Simulation summary

Within ωB97M-V/SMD//B3LYP-D4, the third transition state in the aqueous cleavage of the Si-Si bond of SiF3-SiH2PH2 (a cluster model of phosphorus-doped silicon) by HF2⁻ (3 further explicit waters, etchant at 1 mol/L, associative path; at this point: Si-Si breaks) is found to have a Wiberg bond index of the Si–Si bond to the leaving group of 0.10, an IAO partial charge of the central Si of 2.06 e and an IAO partial charge of the leaving silicon atom of -0.20 e.
Within r2SCAN+rVV10, a top Al atom (originally bonded to 3 O) carrying 1 acnac (the surface has 1 H on its O atoms; acnac = 4-iminopent-2-en-2-olate) on bare (0001) face of alpha-phase Al2O3 (1.37 nm² surface cell) is found to have an outward shift of the Al atom of 0.41 Å.
the decomposition of adsorbed SiH3CH3 to adsorbed SiH2CH3 and adsorbed H on the silicon-terminated (10-11) face of hexagonal MoSi2 was studied in harmonic transition-state theory on RPBE//rev-vdW-DF2 (remark: the reactant is unbound in this method, so this means little), where its lg(k_fwd/s⁻¹) at 200 °C equals 4.9, its lg(k_fwd/s⁻¹) at 300 °C equals 6.1 and its lg(k_fwd/s⁻¹) at 400 °C equals 6.9.
Within HSE06 hybrid DFT, the Al–N complex (Al_Si–N_O) in sinoite (disilicon dinitride oxide) (ground-state structure at each charge state q) (remark: the supercell may bias an open shell's anisotropy; not checked against measurements) is found to have a change in defect formation energy at -1.5% volumetric strain under hydrostatic deformation, charge state 0 of 132 meV, a change in defect formation energy at +1.5% volumetric strain under hydrostatic deformation, charge state 0 of -144 meV, a ΔE_form (-2% biaxial strain, (001) plane, q = 0) of 264 meV, a ΔE_form (+2% biaxial strain, (001) plane, q = 0) of -358 meV, a change in defect formation energy at -1% strain under uniaxial stress along [100], charge state 0 of 45 meV and a change in defect formation energy at +1% strain under uniaxial stress along [100], charge state 0 of -52 meV.
Within harmonic transition-state theory on rev-vdW-DF2, the reaction Ru(acac)2(CO)2* → Ru(acac)2(CO)* + CO* on Ru(0001) precovered with 3.8 NH per nm² (1.59 nm² cell, acac: acetylacetonate) (remark: this method missed its lab check on clean surfaces' barriers; may be too fast, as any rise to the separated fragments isn't counted) is found to have a lg(k_fwd/s⁻¹) at 200 °C of 11.3, a lg(k_fwd/s⁻¹) at 300 °C of 11.6 and a lg(k_fwd/s⁻¹) at 400 °C of 11.8.
Within ωB97M-V/SMD//B3LYP-D4, the first transition state in the aqueous cleavage of the Si-O bond of Si(OH)3-OB(OH)2 (a cluster model of borosilicate glass) by HF with HCl (3 further explicit waters, etchant at 1 mol/L, its parts already together, associative path; at this point: Si-F forms and H transfer) is found to have a Wiberg bond order between the central Si and the leaving O of 0.67, an IAO partial charge of the central Si of 1.93 e, an IAO partial charge of the leaving oxygen atom of -0.87 e and a Wiberg bond index of the forming Si–F bond of 0.25.
Within LDA on r2SCAN+rVV10 geometries, a substrate-free ZrO2 film 6 cation layers thick, cut parallel to the (-111) plane of the monoclinic P21/c crystal (unpassivated, 44 Å² cell containing 1 Mg_Zr and 1 oxygen vacancy, dopants in the first cation layer at the surface) (remark: the same calculation in r2SCAN+rVV10 missed its lab check) is found to have a Mg segregation energy relative to the central layer of the film, negative for favorable segregation of -1.729 eV per Mg.
Interstitial Cl in WSi2 [I4/mmm] (most stable site, Cl next to 2 W and 6 Si) was studied in r2SCAN meta-GGA, where its partial charge on chlorine from Bader analysis equals -1.19 e and its chlorine atomic volume V from Bader partitioning equals 13.6 Å3.
Within r2SCAN meta-GGA, an O atom (bonded to 3 In and 1 Zn; 3.22 Å from the defect) at interstitial H (charge -1; as a hydroxyl; nearest metals In at 2.5 Å, In at 2.6 Å, In at 2.6 Å, Ga at 2.7 Å and Zn at 3.0 Å) in amorphous phase of In-Ga-Zn-O with 5:1:3 cation stoichiometry (remark: such values missed their lab check; a learned potential made the glass; it may ionize in a larger cell; metals trap two of the electrons, and in HSE06 such forms are almost never as stable as charge +1) is found to have a C_Q (e²qQ/h) of ¹⁷O of 1.85 MHz and an EFG tensor asymmetry of 0.47.
Within CCSD(T)//ωB97X-D3(BJ), the vapor-phase conversion of InCl3 and BBr3 into InBrCl2 and BBr2Cl by exchange of ligands (remark: not checked against measurements) is found to have a 298 K reaction enthalpy of -27.8 kJ/mol.
Within rev-vdW-DF2, an ordered monolayer of the thiol C12H23F3S (R-SH → RS* + ½ H2, R = 12,12,12-trifluorododecyl) on bare Ir(111) (4.49 molecules per nm², 2 per cell) is found to have a n(gauche) for the tail bonds of 0 per cell, an average number of bonds between adsorbate and surface, Nb of 2.5 per molecule and an average distance from the adsorbate's S to the surface Ir atoms it is bonded to of 2.47 Å.
A Ga atom (bonded to 4 O; to 5 O without the defect; 2.19 Å from the defect) at an O vacancy holding two H (charge +2; as one H on metal and a hydroxyl; the missing O was bonded to 3 Ga; nearest metals Ga at 1.8 Å, Ga at 2.0 Å, Ga at 2.2 Å, Ga at 3.1 Å and Zn at 3.6 Å) in amorphous oxide of Ga and Zn in the atomic ratio 5:1 was studied in HSE06 on r2SCAN geometries (remark: such values missed their lab check; a learned potential made the glass), where its ⁷¹Ga quadrupole coupling C_Q (eQV_zz/h) equals -22.3 MHz.
Within HSE06 ΔSCF on r2SCAN+rVV10 geometries, a C atom (in CH3Zn; bonded to 3 H and Zn) of reacted ZnMe2 (split into CH3ClZn (with Cl from the slab, with no bond to the surface) and CH3 (on Si)) on chlorine-passivated Si(100)-2×1 surface with a single Cl on every dimer atom (adsorbate coverage of 0.85 per nm²) (remark: its lab check passed, but had no case like this; other products may be lower) is found to have a C 1s binding energy (referenced to the vacuum level of the adsorbate-free surface, calibrated to one measured line) of 289.15 eV.
An O atom (bonded to 2 Ga and 1 Zn; 2.66 Å from the defect) at an O vacancy (charge 0; the missing O was bonded to 2 Ga and 1 Zn; nearest metals Zn at 1.3 Å, Ga at 1.6 Å, Ga at 2.8 Å, Ga at 3.2 Å and Ga at 3.5 Å) in amorphous oxide of Ga and Zn in the atomic ratio 2:1 was studied in r2SCAN meta-GGA (remark: such values missed their lab check; a learned potential made the glass; includes a lasting rearrangement of the glass), where its C_Q (e²qQ/h) of ¹⁷O equals 4.10 MHz and its EFG tensor asymmetry equals 0.85.
Be on In's site in zinc-blende InP [F-43m] (charge -1, Td symmetry) was studied in RPBE at r2SCAN's lattice, where its mean Be–P distance over 4 neighbors of the defect Be atom in a 64-site cell with one k-point equals 2.246 Å.
Within r2SCAN meta-GGA, a Zn atom (bonded to 4 O; 2.19 Å from the defect) at an O vacancy holding two H (charge +2; as one H on metal and a hydroxyl; the missing O was bonded to 2 In and 2 Zn; nearest metals Zn at 2.2 Å, In at 2.2 Å, Zn at 2.3 Å, In at 2.6 Å and In at 2.9 Å) in amorphous oxide of In and Zn in the atomic ratio 2:1 (remark: such values missed their lab check; a learned potential made the glass; includes a lasting rearrangement of the glass) is found to have a ⁶⁷Zn C_Q of 22.3 MHz and an EFG tensor asymmetry of 0.89.
Interstitial As in Zn4SeS3 [P-43m] (an ordered alloy) was studied in r2SCAN meta-GGA, where its net atomic charge of As from Bader analysis, defect charge state +1 equals 0.22 e, its net atomic charge of As from Bader analysis, defect charge state 0 equals -0.05 e and its net atomic charge of As from Bader analysis, defect charge state -1 equals -0.37 e.
Within HSE06 on r2SCAN geometries, an In atom (neighbours O at 2.06, 2.09, 2.13, 2.15 and 2.42 Å; nearest metal In at 3.15 Å; 2.48 Å from the defect) at an O vacancy with one H 3.6 Å away (charge 0; as H on metal; the missing O was bonded to 4 In; the metals nearest to the vacant site are In at 2.0 Å, In at 2.2 Å, In at 2.4 Å, In at 2.5 Å and In at 3.5 Å) in amorphous oxide of In and Zn in the atomic ratio 5:1 (remark: not checked against measurements; a learned potential made the glass; it may ionize in a larger cell; this method's Ga and In couplings were 30 to 70% too small in two measured radicals; the isotropic part lacks core polarization; this form is never the stable one in HSE06) is found to have an isotropic part of the ¹¹⁵In hyperfine tensor of 207 MHz, a weakest principal hyperfine coupling to the indium-115 nucleus of 204 MHz, an intermediate-magnitude principal value of the ¹¹⁵In hyperfine tensor of 205 MHz and an A_max(¹¹⁵In) (hyperfine principal value of largest magnitude) of 211 MHz.
An H atom (neighbours Zn at 1.57 Å (which has 3 O), Ga at 1.94 Å (3 O); nearest O at 2.48 and 2.77 Å) at an O vacancy holding one H (charge -1; as H on metal; the missing O was bonded to 2 Ga and 1 Zn; nearest metals Ga at 1.5 Å, Ga at 1.6 Å, Zn at 2.0 Å, Ga at 3.5 Å and Zn at 3.5 Å) in amorphous phase of In-Ga-Zn-O with 1:3:2 cation stoichiometry was studied in HSE06 on r2SCAN geometries (remark: such values missed their lab check, which had only other elements; a learned potential made the glass; metals trap two of the electrons, and in HSE06 such forms are almost never as stable as charge +1), where its C_Q(²H) equals 0.068 MHz and its EFG tensor asymmetry equals 0.27.
A substitutional Mn impurity at the Ga site in monoclinic IGZO (InGaZnO4) [#10] (Ga and Zn ordered in rows, charge -1, spin 5/2, about Cs symmetry, nucleus: Zn with 4 O at 1.93 to 2.01 Å, 3.33 Å from the atom with the most spin, mean of 2 alike) was studied in HSE06 hybrid DFT (remark: the isotropic part lacks core polarization), where its isotropic hyperfine coupling constant of ⁶⁷Zn equals 0.97 MHz and its ⁶⁷Zn anisotropic hyperfine constant b (A∥ = a + 2b) equals 0.13 MHz.
Cr on Ti's site in rutile TiO2 [P42/mnm] (net spin 2 μB at charge 0 and 3 μB at charge -1) was studied in HISS (remark: depends on the cell's size; such values missed their lab check), where its relaxation energy in charge state 0, from the equilibrium geometry of charge state -1 equals 1.01 eV, its Huang–Rhys factor in charge state 0, starting from the geometry of charge state -1 equals 21, its effective phonon frequency ħΩ for charge state 0 in the 0/-1 configuration coordinate diagram equals 41 meV, its relaxation energy in charge state -1, from the equilibrium geometry of charge state 0 equals 1.28 eV, its Huang–Rhys factor in charge state -1, starting from the geometry of charge state 0 equals 27 and its effective phonon frequency ħΩ for charge state -1 in the 0/-1 configuration coordinate diagram equals 41 meV.
Within HSE06 hybrid DFT, the In–Li complex (In_Ga–Li_Ga) in gallium nitride (GaN) (charge 0, spin 1, about C1 symmetry, nucleus: Ga with 4 N at 1.91 to 1.96 Å, 1.96 Å from the atom with the most spin) (remark: the isotropic part lacks core polarization) is found to have an A_iso(⁶⁹Ga) of -47.4 MHz and an axial hyperfine coupling constant b of ⁶⁹Ga (with A∥ = a + 2b) of 1.14 MHz.
Within B2GP-PLYP-D3(BJ)//ωB97X-D3(BJ), the gas-phase dissociative ionization e⁻ + Ti(SiMe3)(OMe)3 → Ti(SiMe3)(OMe)2 + OCH3⁺ (rearranged) + 2 e⁻ (remark: not checked against measurements) is found to have a thermochemical threshold at 0 K of 11.85 eV.
Within HSE06 hybrid DFT, missing N atom near the interface of a SiO2 film on GaN(1-100) (d = 6.2 Å from interface 1 into GaN, NN: 4 Ga) (remark: one site in one model; this method missed its lab check) is found to have an ET,vert(0→-1) − EV(GaN) of 3.77 eV, a structural relaxation energy after vertical charging, q = 0 to q = -1 of 0.69 eV, an ET,vert(-1→0) − EV(GaN) of 2.32 eV, a structural relaxation energy after vertical charging, q = -1 to q = 0 of 0.75 eV and a ΔQ = (Σ mi ΔR_i²)^½ between charge states 0 and -1 of 3.2 amu^½ Å.